Pt3Zn [P-6m2] was studied in DFT-r2SCAN, where its phonon-limited in-plane resistivity ρ_ab at room temperature equals 8.425 μΩ·cm, its c-axis electron-phonon resistivity at room temperature equals 13.53 μΩ·cm, its dimensionless electron–phonon coupling λ_el-ph equals 0.401 and its mean free path l_e of conduction electrons at room temperature equals 8.674 nm.

Within DFT-r2SCAN, tetragonal Ti2VAu [P4/mmm, no. 123] is found to have a phonon-limited in-plane resistivity ρ_ab at room temperature of 24.69 μΩ·cm, a c-axis electron-phonon resistivity at room temperature of 42.11 μΩ·cm, a dimensionless electron–phonon coupling λ_el-ph of 0.592 and a mean free path l_e of conduction electrons at room temperature of 3.206 nm.

Within DFT-r2SCAN, hexagonal SrMgAl4 [P6/mmm, no. 191] is found to have a phonon-limited in-plane resistivity ρ_ab at room temperature of 12.46 μΩ·cm, a c-axis electron-phonon resistivity at room temperature of 39.03 μΩ·cm, a dimensionless electron–phonon coupling λ_el-ph of 0.668 and a mean free path l_e of conduction electrons at room temperature of 7.441 nm.

Ti6Al2C [P-62m] was studied in DFT-r2SCAN, where its phonon-limited in-plane resistivity ρ_ab at room temperature equals 171.4 μΩ·cm, its c-axis electron-phonon resistivity at room temperature equals 18.56 μΩ·cm, its dimensionless electron–phonon coupling λ_el-ph equals 0.334 and its mean free path l_e of conduction electrons at room temperature equals 3.401 nm.

Within DFT-r2SCAN, tetragonal Y3Ru2Ni [P4/mmm, no. 123] is found to have a phonon-limited in-plane resistivity ρ_ab at room temperature of 9.066 μΩ·cm, a c-axis electron-phonon resistivity at room temperature of 5.149 μΩ·cm, a dimensionless electron–phonon coupling λ_el-ph of 0.129 and a mean free path l_e of conduction electrons at room temperature of 23.84 nm.

Au3Ni [P63/mmc] was studied in DFT-PBEsol, where its phonon-limited in-plane resistivity ρ_ab at room temperature equals 4.395 μΩ·cm, its c-axis electron-phonon resistivity at room temperature equals 5.039 μΩ·cm, its dimensionless electron–phonon coupling λ_el-ph equals 0.129 and its mean free path l_e of conduction electrons at room temperature equals 21.70 nm.

Within DFT-r2SCAN, tetragonal TaMo5 [P4/mmm, no. 123] is found to have a phonon-limited in-plane resistivity ρ_ab at room temperature of 5.416 μΩ·cm, a c-axis electron-phonon resistivity at room temperature of 6.039 μΩ·cm, a dimensionless electron–phonon coupling λ_el-ph of 0.296 and a mean free path l_e of conduction electrons at room temperature of 15.98 nm.

Within DFT-PBEsol, tetragonal Ti2Mo2Pt [I4/mmm, no. 139] is found to have a phonon-limited in-plane resistivity ρ_ab at room temperature of 17.96 μΩ·cm, a c-axis electron-phonon resistivity at room temperature of 31.43 μΩ·cm, a dimensionless electron–phonon coupling λ_el-ph of 0.436 and a mean free path l_e of conduction electrons at room temperature of 7.569 nm.

tetragonal Rh5Ir [P4/mmm, no. 123] was studied in DFT-PBEsol, where its phonon-limited in-plane resistivity ρ_ab at room temperature equals 5.045 μΩ·cm, its c-axis electron-phonon resistivity at room temperature equals 5.621 μΩ·cm, its dimensionless electron–phonon coupling λ_el-ph equals 0.375 and its mean free path l_e of conduction electrons at room temperature equals 7.662 nm.

SrCu2SiAs [I4mm] (on the lattice of SrPd2SiAs) was studied in DFT-r2SCAN, where its phonon-limited in-plane resistivity ρ_ab at room temperature equals 27.94 μΩ·cm, its c-axis electron-phonon resistivity at room temperature equals 26.77 μΩ·cm, its dimensionless electron–phonon coupling λ_el-ph equals 0.426 and its mean free path l_e of conduction electrons at room temperature equals 7.721 nm.

tetragonal Zr4CN2 [I-4m2, no. 119] (constrained to the Nb4CN2 lattice) was studied in DFT-PBEsol, where its phonon-limited in-plane resistivity ρ_ab at room temperature equals 35.47 μΩ·cm, its c-axis electron-phonon resistivity at room temperature equals 37.73 μΩ·cm, its dimensionless electron–phonon coupling λ_el-ph equals 0.870 and its mean free path l_e of conduction electrons at room temperature equals 2.974 nm.

Within DFT-r2SCAN, SrCaRhGa [R3m] is found to have a phonon-limited in-plane resistivity ρ_ab at room temperature of 21.69 μΩ·cm, a c-axis electron-phonon resistivity at room temperature of 42.25 μΩ·cm, a dimensionless electron–phonon coupling λ_el-ph of 0.383 and a mean free path l_e of conduction electrons at room temperature of 7.230 nm.

ZrTi2Ru3 [P4/mmm] was studied in DFT-r2SCAN, where its phonon-limited in-plane resistivity ρ_ab at room temperature equals 6.746 μΩ·cm, its c-axis electron-phonon resistivity at room temperature equals 7.687 μΩ·cm, its dimensionless electron–phonon coupling λ_el-ph equals 0.153 and its mean free path l_e of conduction electrons at room temperature equals 29.71 nm.

Within DFT-r2SCAN, epsilon-titanium(II) oxide (remark: doubtful) is found to have a phonon-limited in-plane resistivity ρ_ab at room temperature of 23.79 μΩ·cm, a c-axis electron-phonon resistivity at room temperature of 26.98 μΩ·cm, a dimensionless electron–phonon coupling λ_el-ph of 0.097 and a mean free path l_e of conduction electrons at room temperature of 24.14 nm. As measured, TiO (phase not stated) has a resistivity of 170 μΩ cm. As measured, TiO (α-TiO (NaCl type), Fm-3m) has a resistivity of 281 μΩ cm (298 K, high-temperature phase, quenched from 1100 C).

Within DFT-r2SCAN, tetragonal AuZnAl4 [I41/amd, no. 141] is found to have a phonon-limited in-plane resistivity ρ_ab at room temperature of 7.397 μΩ·cm, a c-axis electron-phonon resistivity at room temperature of 6.873 μΩ·cm, a dimensionless electron–phonon coupling λ_el-ph of 0.256 and a mean free path l_e of conduction electrons at room temperature of 23.71 nm.

Within DFT-r2SCAN, YZr3 [P-6m2] is found to have a phonon-limited in-plane resistivity ρ_ab at room temperature of 77.47 μΩ·cm, a c-axis electron-phonon resistivity at room temperature of 171.7 μΩ·cm, a dimensionless electron–phonon coupling λ_el-ph of 0.552 and a mean free path l_e of conduction electrons at room temperature of 2.615 nm.

Within DFT-r2SCAN, tetragonal CaRuPtSi2 [I-4m2, no. 119] is found to have a phonon-limited in-plane resistivity ρ_ab at room temperature of 13.93 μΩ·cm, a c-axis electron-phonon resistivity at room temperature of 9.728 μΩ·cm, a dimensionless electron–phonon coupling λ_el-ph of 0.214 and a mean free path l_e of conduction electrons at room temperature of 14.45 nm.

rhombohedral SrCaAuGa [R3m, no. 160] (constrained to the SrCaRhGa lattice) was studied in DFT-PBEsol, where its phonon-limited in-plane resistivity ρ_ab at room temperature equals 44.44 μΩ·cm, its c-axis electron-phonon resistivity at room temperature equals 79.99 μΩ·cm, its dimensionless electron–phonon coupling λ_el-ph equals 0.680 and its mean free path l_e of conduction electrons at room temperature equals 3.374 nm.

Within DFT-r2SCAN, tetragonal Zr2MoRh [P4/mmm, no. 123] is found to have a phonon-limited in-plane resistivity ρ_ab at room temperature of 27.92 μΩ·cm, a c-axis electron-phonon resistivity at room temperature of 30.81 μΩ·cm, a dimensionless electron–phonon coupling λ_el-ph of 0.580 and a mean free path l_e of conduction electrons at room temperature of 4.902 nm.

Within DFT-r2SCAN, tetragonal SrCa2Al [P4mm, no. 99] is found to have a phonon-limited in-plane resistivity ρ_ab at room temperature of 36.66 μΩ·cm, a c-axis electron-phonon resistivity at room temperature of 29.57 μΩ·cm, a dimensionless electron–phonon coupling λ_el-ph of 0.369 and a mean free path l_e of conduction electrons at room temperature of 6.932 nm.

Within DFT-r2SCAN, tetragonal Hf2TaCN2 [I4/mmm, no. 139] is found to have a phonon-limited in-plane resistivity ρ_ab at room temperature of 16.18 μΩ·cm, a c-axis electron-phonon resistivity at room temperature of 56.78 μΩ·cm, a dimensionless electron–phonon coupling λ_el-ph of 0.780 and a mean free path l_e of conduction electrons at room temperature of 4.418 nm.

Within DFT-r2SCAN, Ti3InC2 MAX phase is found to have a phonon-limited in-plane resistivity ρ_ab at room temperature of 11.08 μΩ·cm, a c-axis electron-phonon resistivity at room temperature of 43.22 μΩ·cm, a dimensionless electron–phonon coupling λ_el-ph of 0.168 and a mean free path l_e of conduction electrons at room temperature of 14.04 nm.

Within DFT-r2SCAN, tetragonal Mg2AuAg [P4/mmm, no. 123] is found to have a phonon-limited in-plane resistivity ρ_ab at room temperature of 5.011 μΩ·cm, a c-axis electron-phonon resistivity at room temperature of 5.088 μΩ·cm, a dimensionless electron–phonon coupling λ_el-ph of 0.298 and a mean free path l_e of conduction electrons at room temperature of 20.02 nm.

tetragonal RuNi4Al5 [P4/mmm, no. 123] was studied in DFT-r2SCAN, where its phonon-limited in-plane resistivity ρ_ab at room temperature equals 8.793 μΩ·cm, its c-axis electron-phonon resistivity at room temperature equals 13.01 μΩ·cm, its dimensionless electron–phonon coupling λ_el-ph equals 0.248 and its mean free path l_e of conduction electrons at room temperature equals 13.18 nm.

tetragonal Pt2CuAl [I4/mmm, no. 139] was studied in DFT-r2SCAN, where its phonon-limited in-plane resistivity ρ_ab at room temperature equals 5.121 μΩ·cm, its c-axis electron-phonon resistivity at room temperature equals 3.046 μΩ·cm, its dimensionless electron–phonon coupling λ_el-ph equals 0.172 and its mean free path l_e of conduction electrons at room temperature equals 29.02 nm.

Within DFT-r2SCAN, trigonal Hf3ZrN2S2 [P3m1, no. 156] is found to have a phonon-limited in-plane resistivity ρ_ab at room temperature of 26.10 μΩ·cm, a c-axis electron-phonon resistivity at room temperature of 75.96 μΩ·cm, a dimensionless electron–phonon coupling λ_el-ph of 0.788 and a mean free path l_e of conduction electrons at room temperature of 3.762 nm.

Nb3CN2 [P-62m] was studied in DFT-r2SCAN (remark: doubtful: two programs disagree under PBEsol), where its phonon-limited in-plane resistivity ρ_ab at room temperature equals 26.66 μΩ·cm.

Within DFT-r2SCAN, tetragonal PtPd5As [P4/mmm, no. 123] is found to have a phonon-limited in-plane resistivity ρ_ab at room temperature of 10.02 μΩ·cm, a c-axis electron-phonon resistivity at room temperature of 16.86 μΩ·cm, a dimensionless electron–phonon coupling λ_el-ph of 0.225 and a mean free path l_e of conduction electrons at room temperature of 10.91 nm.

TaMoN2 [P-6] was studied in DFT-r2SCAN, where its phonon-limited in-plane resistivity ρ_ab at room temperature equals 130.9 μΩ·cm, its c-axis electron-phonon resistivity at room temperature equals 43.07 μΩ·cm, its dimensionless electron–phonon coupling λ_el-ph equals 0.873 and its mean free path l_e of conduction electrons at room temperature equals 2.169 nm.

Within DFT-r2SCAN, tetragonal YIr2B2C [I4/mmm, no. 139] is found to have a phonon-limited in-plane resistivity ρ_ab at room temperature of 13.07 μΩ·cm, a c-axis electron-phonon resistivity at room temperature of 19.23 μΩ·cm, a dimensionless electron–phonon coupling λ_el-ph of 0.365 and a mean free path l_e of conduction electrons at room temperature of 9.117 nm.

Within DFT-r2SCAN, hexagonal BaPtP [P-6m2, no. 187] is found to have a phonon-limited in-plane resistivity ρ_ab at room temperature of 31.01 μΩ·cm, a c-axis electron-phonon resistivity at room temperature of 739.6 μΩ·cm, a dimensionless electron–phonon coupling λ_el-ph of 0.784 and a mean free path l_e of conduction electrons at room temperature of 3.776 nm.

Within DFT-r2SCAN, YTiPt4Al2 [P-6m2] is found to have a phonon-limited in-plane resistivity ρ_ab at room temperature of 24.32 μΩ·cm, a c-axis electron-phonon resistivity at room temperature of 72.67 μΩ·cm, a dimensionless electron–phonon coupling λ_el-ph of 0.406 and a mean free path l_e of conduction electrons at room temperature of 5.263 nm.